Calculated properties

| formula | space group | method | plasma frequency ω$_{p}$ [eV] | rms band velocity at the Fermi level [×10⁵ m/s] | product of resistivity and mean free path [×10⁻¹⁶ Ω m²] | minimum plasma frequency [eV] | maximum plasma frequency [eV] | ρλ product along the best axis [×10⁻¹⁶ Ω m²] |
|---|---|---|---|---|---|---|---|---|
| Hf4Pd | I4/mmm | r2SCAN | 3.59 | 3.35 | 13.7 | 3.27 | 3.74 | 12.8 |